S_Ge at film site 8 of the a-Ti₀.₆₂(Si,Ge)0.38/Si₀.₅Ge₀.₅ contact (9-fold Ti coordination, sample 3) was studied in r²SCAN, where its ΔV on dopant incorporation equals -2.95 Å^3, its residual ΔE after dopant removal equals 0.00062 eV and its unrecovered volume change after removing the dopant (magnitude) equals 0.091 Å^3. an oxygen adlayer on Y(0001) was studied in BEEF-vdW (Quantum ESPRESSO), where its adsorption energy ΔE_O at θ = 1/4 ML equals -6.09 eV, its adsorbate-induced work function change at 1/4 ML equals 0.17 eV and its O–surface stretching frequency at 1/4 ML equals 184 cm⁻¹. Within r²SCAN, the Σ = 11 (113) boundary in rhodium with sulfur segregated to the large-volume substitutional site is found to have an energy of segregation per defect of -0.996 eV, a grain boundary energy of -0.829 J m-2, a grain boundary expansion of 1.20 Å and an area-specific resistance (ASR) of 0.5424 fΩ m². Within PET-MAD (a learned potential), a +8%-strained titanium (0001) surface with adsorbed O atoms is found to have an adsorption energy ΔE_O at θ = 1/4 ML of -7.43 eV, a differential O chemisorption energy (1/4 → 1/2 ML) of -7.16 eV, an E_ads(O) from 1/2 to 1 ML of -6.18 eV and an O–surface stretching frequency at 1/4 ML of 491 cm⁻¹. the Si₀.₅Ge₀.₅/amorphous Ti₀.₅₀(Si,Ge)0.50 interface (sample 2) with P in place of Si at site 1 of layer 4 (neighboring atoms: 1 Ge and 3 Si) was studied in r²SCAN (our DFT code, unrelaxed), where its segregation energy ΔE_seg vs. bulk equals -0.171 eV and its change in n-type Schottky barrier height equals -0.438 eV. Ga hopping along S(for O)-Y(for Si⁴⁺)-O at a Si(110)/SiO2 interface, model C (around 1: Si-O-Si 123° and 144°) was studied in PET-MAD (a learned potential), where its reaction energy of the hop equals -0.132 eV and its activation energy for migration equals 0.807 eV. Within r²SCAN (our DFT code, relaxing), a Σ17(410) grain boundary in Cu with S for its tight atom is found to have an energy of segregation per defect of -0.98 eV, a grain boundary energy of 0.409 J m-2, a grain boundary expansion of 0.820 Å and an area-specific resistance (ASR) of 0.6424 fΩ m². O/Ru(0001) after exposure to 3 L of O₂ at 400 K was studied in kinetic Monte Carlo on PET-MAD (a learned potential), where its oxygen coverage θO equals 0.51 ML. F₃Si-OSiF₃ + CF₂ (exchange) was studied in MP2 (PySCF), where its barrier equals 1.554 eV and its energy of reaction equals -0.241 eV. Within PET-MAD (a learned potential), O₂ on a Rh monolayer on Ir(111) with 1/4 ML of preadsorbed O is found to have an O₂ dissociation barrier of 0.00 eV and a reaction energy for dissociative O₂ adsorption of -4.84 eV. Within PET-MAD (a learned potential), Ir Σ3(111) with H_i at GB site 2 is found to have an energy of segregation per defect of -0.265 eV, a grain boundary energy of -0.601 J m-2 and a grain boundary expansion of 0.523 Å. Within r²SCAN (our DFT code, on a learned potential's structure, coarse mesh), a Σ11(332) grain boundary in W with O in hole 3 and H for its roomy atom is found to have an energy of segregation per defect of -1.41 eV and a grain boundary energy of 0.646 J m-2. Within a tunnelling model on HSE06 with spin–orbit coupling, the P-doped a-Pt₀.₅₀Si₀.₅₀/Si contact (sample 2, dopant on Si site 4 in plane 2, with 4 Si neighbors) is found to have a base-10 logarithm of the contact resistivity in Ω·cm² of -8.95. a Cu Σ11(113) GB with a vacancy at the open site (2× supercell) was studied in LDA (SIESTA, on a learned potential's structure, single-ζ), where its area-specific resistance (ASR) equals 0.2173 fΩ m². S_Si at the a-Co₀.₅₀Si₀.₅₀/Si contact (sample 2, plane 2, site 4, neighbours: 1 Co, 4 Si) was studied in HSE06 with spin–orbit coupling, where its segregation energy ΔE_seg vs. bulk equals -1.86 eV and its change in n-type Schottky barrier height equals -0.663 eV. a Σ5(310) grain boundary in Ir with P in hole 1 and S in hole 2 was studied in PET-MAD (a learned potential), where its energy of segregation per defect equals -1.62 eV and its grain boundary expansion equals 1.06 Å.